DFT results

Formula & Space group & Functional & Harmonic mean of the directional hole effective masses [m_e] \\
\hline
CsLiSe & P4/nmm, tetragonal & SCAN & 1.032 \\